crystal	case	theory	¹⁴N Fermi contact hyperfine constant [MHz]	¹⁴N dipolar HFCC A$_{dip}$ (A∥ = A$_{iso}$ + 2A_dip) [MHz]	¹⁴N nuclear quadrupole coupling constant [MHz]	N↑ − N↓ in the atom's Voronoi cell [electrons]
AlN	Ca–O complex (Ca$_\text{Al}$–O$_\text{N}$), charge +1, spin 1/2, about C1 symmetry, nucleus: N with 3 Al at 1.90 to 1.94 Å and 1 Ca at 2.22 Å, with the most spin	DD-PBE0 on HSE06 geometries	22.7	35.7	5.23	0.753